First-principles data

Q: What does DFT-r2SCAN give for Au₅CuSi [P4/mmm, #123]?
A: The interband part of Im ε(ω) at a photon energy of 3 eV is 8.2 and the interband part of Im ε(ω) at a photon energy of 5 eV is 4.5.

Task: estimate the DFT-r2SCAN result for Sn₂In₃Mg₂ [P1̄, #2].
Answer: interband part of Im ε(ω) at a photon energy of 3 eV 6.6 and interband part of Im ε(ω) at a photon energy of 5 eV 1.3

Q: What does DFT-r2SCAN give for La5PdAg2 [Pbam]?
A: The interband part of Im ε(ω) at a photon energy of 3 eV is 9.3 and the interband part of Im ε(ω) at a photon energy of 5 eV is 5.9.

Task: estimate the DFT-r2SCAN result for Ga₂Cu₂Sc₂La [R3̄m, #166].
Answer: interband part of Im ε(ω) at a photon energy of 3 eV 11 and interband part of Im ε(ω) at a photon energy of 5 eV 8.6

Q: What does DFT-r2SCAN give for PdMg₂Sc [F4̄3m, #216]?
A: The interband part of Im ε(ω) at a photon energy of 3 eV is 11 and the interband part of Im ε(ω) at a photon energy of 5 eV is 9.3.

Task: estimate the DFT-r2SCAN result for GaIrTi₂ [F4̄3m, #216].
Answer: interband part of Im ε(ω) at a photon energy of 3 eV 21 and interband part of Im ε(ω) at a photon energy of 5 eV 13

Task: estimate the DFT-r2SCAN result for Zr3Mn2In3 [P-62m].
Answer: interband part of Im ε(ω) at a photon energy of 0.5 eV 46, interband part of Im ε(ω) at a photon energy of 0.75 eV 45, interband part of Im ε(ω) at a photon energy of 1 eV 39, interband part of Im ε(ω) at a photon energy of 1.25 eV 28, interband part of Im ε(ω) at a photon energy of 1.5 eV 30 and interband part of Im ε(ω) at a photon energy of 2 eV 17

Task: estimate the DFT-r2SCAN result for AlSc₂CaO [P4/mmm, #123].
Answer: interband part of Im ε(ω) at a photon energy of 3 eV 11 and interband part of Im ε(ω) at a photon energy of 5 eV 4.0

Task: estimate the DFT-r2SCAN result for Co₂Ti₂La [I4/mmm, #139].
Answer: interband part of Im ε(ω) at a photon energy of 3 eV 18 and interband part of Im ε(ω) at a photon energy of 5 eV 9.6

Task: estimate the DFT-r2SCAN result for Pb₃InZr₅ [P6₃/mcm, #193].
Answer: interband part of Im ε(ω) at a photon energy of 3 eV 15 and interband part of Im ε(ω) at a photon energy of 5 eV 13

Task: estimate the DFT-r2SCAN result for Ni₉VY₂ [P4/mmm, #123].
Answer: interband part of Im ε(ω) at a photon energy of 0.5 eV 14, interband part of Im ε(ω) at a photon energy of 0.75 eV 30, interband part of Im ε(ω) at a photon energy of 1 eV 41, interband part of Im ε(ω) at a photon energy of 1.25 eV 51, interband part of Im ε(ω) at a photon energy of 1.5 eV 41 and interband part of Im ε(ω) at a photon energy of 2 eV 35

Task: estimate the DFT-r2SCAN result for NbWMo2 [P4/mmm].
Answer: interband part of Im ε(ω) at a photon energy of 0.5 eV 18, interband part of Im ε(ω) at a photon energy of 0.75 eV 17, interband part of Im ε(ω) at a photon energy of 1 eV 28, interband part of Im ε(ω) at a photon energy of 1.25 eV 36, interband part of Im ε(ω) at a photon energy of 1.5 eV 36 and interband part of Im ε(ω) at a photon energy of 2 eV 22